Calculated properties

At the PBE+D3(BJ) level, a two-dimensional (2D) nanosheet of copper tungsten sulfide (space group No. 111) (2-layer stack) shows an electron affinity (EA) of 4.16 eV.

At the DFT-PBEsol level, GaAl3SbAs3 (space group Pm) shows a G_VRH of 35.43 GPa, an isotropic Young's modulus in the Voigt–Reuss–Hill (VRH) scheme of 90.05 GPa, a highest zone-center phonon frequency of the computed cell of 362.0 cm^-1, a ΔE_mix vs. Pm GaAl₃Sb₄ and Pm GaAl₃As₄ of 25.33 meV/atom, a VRH Poisson's ratio of 0.271 and an empirical Vickers hardness estimate of 5.349 GPa.

According to DFT-PBE, a (1 1 0)-oriented surface of ZrMnAuIn (space group No. 99) (4.9 Å slab) has a magnetization M of 0.73 μB/atom.

At the DFT-PBE level, the (110) surface of LiAgF2 (space group I-42d) (9.2 Å film) shows an IP of 6.23 eV.

At the r²SCAN+D3(BJ) level, PtSeTe (space group P3m1) shows a unit-cell parameter a of 3.902 Å and a lattice parameter c of 5.117 Å.

In the lab, NbN (phase not stated) shows a work function of 3.92 eV. At the r²SCAN+rVV10 level, a (11-20)-oriented surface of WC-type niobium nitride (5.8 Å slab) shows a workfunction of 4.17 eV.

According to DFT (r2SCAN), PbCdHgSeTe2 (space group Cm) has a hole conductivity effective mass (directional harmonic mean) of 0.614 mₑ.

At the DFT (r2SCAN) level, a neutral N vacancy (next to 3 Al and 3 Ga) in GaAl2N3 (space group P-3m1) (24-atom cell) shows an average outward relaxation of the first-neighbor shell around the defect of -0.019 Å and a largest displacement of a host atom of 0.089 Å.

At the DFT-PBEsol level, the neutral C interstitial (Cᵢ) in face-centered cubic palladium (27-atom host supercell, chemical potentials taken from the elemental phases) shows a defect formation enthalpy ΔHf of 0.48 eV.

According to DFT (r2SCAN), a Ti-on-vanadium substitution (Ti_{V}) in MnVO₄ (space group No. 65) (12.5% Ti substitution) has a density of electronic states g(E) within roughly 0.4 eV on either side of the Fermi level of 0.227 states/eV per atom, a near-EF spin polarization of 85.07 %, a net spin magnetization integrated over the cell of 31 μB and a largest single-site spin moment (m_max) of 2.635 μB.

At the DFT-PBEsol level, the (11-20) surface of MgZnO2 (space group P3m1) (4.9 Å film) shows an electron affinity (EA) of 3.49 eV.

At the RPBE level, Hf₂TiC₃ (space group No. 164) shows a density of electronic states g(E) within roughly 0.4 eV on either side of the Fermi level of 0.148 states/eV per atom.

According to DFT-PBEsol, a (0 0 1)-oriented surface of rutile molybdenum dioxide (space group No. 136) (7.9 Å slab) (remark: doubtful: the cells may differ in a second way, such as a distortion that only some of them made, so their differences needn't come from the stated change) has a magnetization M of 0.00 μB/atom.

According to DFT-PBE, a (11-20)-oriented surface of ferroelectric lithium tantalate (space group No. 161) (5.1 Å slab) has an electron affinity (EA) of 2.35 eV.

At the PBEsol+D3 level, a (1 1 0)-oriented surface of B2 MgAg (space group No. 221) (13.9 Å slab) (remark: doubtful: it includes the strain energy of another functional's geometry) shows a surface energy of 1.42 J m⁻².

According to r²SCAN+D4, a (11-20)-oriented surface of Al₂PAs (space group No. 160) (7.9 Å slab) has an IP of 5.85 eV.